{"compound": "Fe2GaC", "space_group": "C2/m", "method": "r2SCAN", "remark": "not the ground state", "mean distance from the Fe site to its 3 nearest neighbours [Å]": 1.918}